gas-phase reaction Ga(iPr-fmd) → Ga + iPr-fmd, iPr-fmd: N,N'-diisopropylformamidinato / CCSD(T)//PBE0-D3(BJ) (remark: not checked against measurements) / bond dissociation enthalpy (BDE) at 298 K: 354.5 kJ/mol
gas-phase reaction TaF(OH)4 → Ta(OH)4 + F / r2SCAN-D4//PBE0-D3(BJ) / bond dissociation enthalpy (BDE) at 298 K: 604.4 kJ/mol
gas-phase reaction InH3(py) → InH3 + pyridine, py: pyridine / CCSD(T)//PBE0-D3(BJ) / bond dissociation enthalpy (BDE) at 298 K: 82.8 kJ/mol
gas-phase reaction RuO3 → RuO2 + O / r2SCAN-D4//PBE0-D3(BJ) (remark: not checked against measurements) / bond dissociation enthalpy (BDE) at 298 K: 480.6 kJ/mol
gas-phase reaction HfCl2(OiPr)2 → HfCl(OiPr)2 + Cl / CCSD(T)//PBE0-D3(BJ) (remark: not checked against measurements) / bond dissociation enthalpy (BDE) at 298 K: 516.1 kJ/mol
gas-phase reaction NiCl2(tmeda) → NiCl2 + tmeda, tmeda: tetramethylethylenediamine / PBE0-D3(BJ) (remark: not checked against measurements) / bond dissociation enthalpy (BDE) at 298 K: 224.5 kJ/mol / ΔrS(298 K, 1 bar): 181 J/(mol K)
the gas-phase reaction PMe → P + Me / PBE0-D3(BJ) / bond dissociation enthalpy (BDE) at 298 K: 278.8 kJ/mol / ΔrS(298 K, 1 bar): 114 J/(mol K)
gas-phase reaction Hf(NMe2)3(iPr-amd) → Hf(NMe2)3 + iPr-amd, iPr-amd: N,N'-diisopropylacetamidinato / ωB97M(2)//PBE0-D3(BJ) (remark: not checked against measurements) / bond dissociation enthalpy (BDE) at 298 K: 491.5 kJ/mol
gas-phase reaction BHMe2 → BHMe + Me / PBE0-D3(BJ) (remark: not checked against measurements) / bond dissociation enthalpy (BDE) at 298 K: 428.4 kJ/mol / ΔrS(298 K, 1 bar): 154 J/(mol K)
gas-phase reaction Hf(SiH3)(OMe)3 → Hf(OMe)3 + SiH3 / r2SCAN-D4//PBE0-D3(BJ) (remark: not checked against measurements) / bond dissociation enthalpy (BDE) at 298 K: 260.0 kJ/mol
gas-phase reaction Co(dmp)3 → Co(dmp)2 + dmp, dmp: 3-dimethylaminopropyl / r2SCAN-D4//PBE0-D3(BJ) (remark: not checked against measurements; a ground state's spin is unsure) / bond dissociation enthalpy (BDE) at 298 K: 127.7 kJ/mol
the gas-phase reaction La(OtBu)3 → La(OtBu)2 + OtBu / PBE0-D3(BJ) (remark: not checked against measurements) / bond dissociation enthalpy (BDE) at 298 K: 436.0 kJ/mol / ΔrS(298 K, 1 bar): 185 J/(mol K)
the gas-phase reaction Sb(iBu)Cl2 → SbCl2 + iBu / ωB97M-V//PBE0-D3(BJ) in PySCF / bond dissociation enthalpy (BDE) at 298 K: 238.3 kJ/mol
gas-phase reaction In(OH)2 → In(OH) + OH / ωB97M-V//PBE0-D3(BJ) (remark: not checked against measurements) / bond dissociation enthalpy (BDE) at 298 K: 172.7 kJ/mol / Gibbs free energy of reaction at 298 K and 1 bar: 133 kJ/mol / Gibbs free energy of reaction at 500 K and 1 bar: 106 kJ/mol / Gibbs free energy of reaction at 700 K and 1 bar: 79 kJ/mol
gas-phase reaction GaH3(SMe2) → GaH3 + Me2S / PBE0-D3(BJ) (remark: this method missed its lab check) / bond dissociation enthalpy (BDE) at 298 K: 78.7 kJ/mol / ΔrS(298 K, 1 bar): 132 J/(mol K)
gas-phase reaction GaH3(py) → GaH3 + pyridine, py: pyridine / PBE0-D3(BJ) (remark: this method missed its lab check) / bond dissociation enthalpy (BDE) at 298 K: 94.8 kJ/mol / ΔrS(298 K, 1 bar): 131 J/(mol K)
gas-phase reaction In(NMe2) → In + NMe2 / ωB97M(2)//PBE0-D3(BJ) (remark: not checked against measurements; spin-orbit coupling is treated only roughly) / bond dissociation enthalpy (BDE) at 298 K: 246.7 kJ/mol
gas-phase reaction ZnMe(OMe) → Zn(OMe) + Me / PBE0-D3(BJ) (remark: the same calculation in ωB97M-V missed its lab check) / bond dissociation enthalpy (BDE) at 298 K: 304.3 kJ/mol / ΔrS(298 K, 1 bar): 144 J/(mol K)
gas-phase reaction TeH(tBu) → TeH + tBu / ωB97M-V//PBE0-D3(BJ) (remark: spin-orbit coupling is treated only roughly) / bond dissociation enthalpy (BDE) at 298 K: 192.2 kJ/mol / Gibbs free energy of reaction at 298 K and 1 bar: 143 kJ/mol / Gibbs free energy of reaction at 500 K and 1 bar: 110 kJ/mol / Gibbs free energy of reaction at 700 K and 1 bar: 78 kJ/mol
gas-phase reaction CH3Cl → CH2Cl + H / ωB97M-V//PBE0-D3(BJ) / bond dissociation enthalpy (BDE) at 298 K: 414.4 kJ/mol / Gibbs free energy of reaction at 298 K and 1 bar: 377 kJ/mol / Gibbs free energy of reaction at 500 K and 1 bar: 350 kJ/mol / Gibbs free energy of reaction at 700 K and 1 bar: 321 kJ/mol
gas-phase reaction YCp3(AsH3) → YCp3 + AsH3 / r2SCAN-D4//PBE0-D3(BJ) (remark: not checked against measurements) / bond dissociation enthalpy (BDE) at 298 K: 37.5 kJ/mol
gas-phase reaction Fe(C6H6)(cod) → Fe(cod) + C6H6, cod: 1,5-cyclooctadiene / ωB97M(2)//PBE0-D3(BJ) (remark: not checked against measurements; far from the other functionals; a ground state's spin is unsure) / bond dissociation enthalpy (BDE) at 298 K: 427.8 kJ/mol
gas-phase reaction HfF3 → HfF2 + F / r2SCAN-D4//PBE0-D3(BJ) (remark: not checked against measurements) / bond dissociation enthalpy (BDE) at 298 K: 673.1 kJ/mol
gas-phase reaction TiCl3(OiPr) → TiCl2(OiPr) + Cl / ωB97M-V//PBE0-D3(BJ) / bond dissociation enthalpy (BDE) at 298 K: 371.8 kJ/mol / Gibbs free energy of reaction at 298 K and 1 bar: 328 kJ/mol / Gibbs free energy of reaction at 500 K and 1 bar: 298 kJ/mol / Gibbs free energy of reaction at 700 K and 1 bar: 269 kJ/mol